Compound	Space group	Functional	E_form [eV per atom]
Cs2SrCaBi2	Pccm	DFT-PBE	-0.73